According to r2SCAN meta-GGA, the cadmium zinc tungsten oxide Cd$_{2}$ZnWO$_{6}$ (P2$_{1}$/c, No. 14) has an electron band mass of 0.79 mₑ. According to DD-PBE0, a neutral Pd vacancy in Cs2PdH4 (P42/mnm) (28-atom cell) has a calculated largest spacing between adjacent energy levels near the Fermi level of 4.413 eV and a calculated electronic gap between occupied and empty levels of 4.413 eV. According to HSE06 hybrid DFT, a neutral tungsten vacancy in Ta$_{4}$WC$_{2}$N$_{3}$ (P3m1, No. 156) (40-atom cell) has a DOS within ~0.4 eV of E$_{F}$ of 0.314 states/eV per atom. At the mBEEF level, ordered In$_{0.5}$Al$_{0.5}$S (Ima2, No. 46) shows a calculated minimum direct energy gap of 1.997 eV. At the HSE06 hybrid DFT level, selenium at the chlorine position in PrTeCl (P4/nmm, No. 129) (25% Se) (remark: doubtful: the k-mesh, or the interpolation on it, may be too coarse) shows a M$_{tot}$ per cell of 7.75 μB. At the r²SCAN+rVV10 level, a neutral Sc-on-Zn antisite (site 1 of 2) in ScZn2BiO6 (R3) (40-atom cell, from the pure elements) shows a defect formation energy of -5.45 eV. At the TM level, L10 VPt(101) surface (19.8 Å film) shows a work function of 5.09 eV. According to SevenNet-l3i5 (machine-learned potential), BaPdInGa (R3m) has an enthalpy of formation of -0.61 eV/atom.